PBEsol predicts that ScIn₂AlN₄ [P2/m] has a low-frequency dielectric constant of 41.9.
When Hf0.5Ti0.5O2 (orthorhombic, Pbcn) is measured, the optical gap is 3.42 eV (nanostructure, nanocrystalline sputtered film, allowed indirect transition, optical transmission). r2SCAN gives ordered Hf₀.₅Ti₀.₅O₂ [C2/m] a calculated bandgap energy of 3.83 eV.
LDA gives a neutral vacant N site (site 6 of 8) in In₃Ga₂Al₃N₈ [P3m1] (48-atom cell, from the pure elements) (remark: doubtful: it includes the strain energy of another functional's geometry) a formation energy of 3.47 eV.
vdW-DF-cx predicts that Ga₂In₂AsSb₃ [Cm] has an atomic volume of 30.9 Å3/atom.
LDA gives Zr₂CoP [P2₁/m] a DOS within ~0.2 eV of E_F of 0.858 states/eV per atom.
PBEsol predicts that a substitutional Mg impurity at the Ga site in ordered Al₀.₇₅Ga₀.₂₅N [Pm-3m] (1 in 4) has a cell parameter a of 4.098 angstrom, an average distance from the impurity site to the 6 nearest atoms of 2.087 angstrom and a volume change per atom of 0.249 %.
PET-MAD-S 1.6 (machine-learned potential) gives a neutral vacant Ti site in ZrTi₂Ga₄ [I4/mmm] (28-atom cell, from the pure elements) a formation energy of 2.15 eV.
PBE+D3(BJ) gives Sn3ZnO4 [I4mm] (remark: doubtful: the cell is unstable against strain in DFT) a stiffness matrix element C11 of 162.3 GPa, a stiffness matrix element C12 of -0.89 GPa, a stiffness matrix element C13 of 9.56 GPa, a stiffness matrix element C33 of 35.58 GPa and a stiffness matrix element C44 of 5.32 GPa.